Computed values

PET-MAD-S 1.6 (machine-learned potential) run on TlAuTe2 (I-4m2) finished: formation energy = 0.0 eV/atom
LDA run on LaB6 (Pm-3m) finished: formation energy = -0.6 eV/atom; vs expt.: formation enthalpy = -400 kJ/mol, or -0.592 eV/atom (cubic hexaboride)
PBE run on BiInIr (F-43m) finished: formation energy = 0.0 eV/atom
PBE+U run on V2Al2Cs2O9 (P-1) finished: formation energy = -2.8 eV/atom
PBE+U run on MnSr3Ge2O9 (C2/c) finished: formation energy = -2.6 eV/atom
SevenNet-0 (machine-learned potential) run on PtTaSe2Te2 (Pm) (remark: doubtful: it includes the strain energy of another functional's geometry) finished: formation energy = -0.5 eV/atom
r2SCAN run on YSc5N6 (C2/m) finished: formation energy = -2.1 eV/atom
RPBE run on Mn4GeS8 (F-43m) (remark: doubtful: it includes the strain energy of another functional's geometry) finished: formation energy = -0.4 eV/atom